DFT results

At the r2SCAN+rVV10 level, the (0001) surface of Bi2SbSe3 [P-3m1] (ending in Se over Bi, Se, Bi, Se and Sb) shows a work function of 4.9 eV.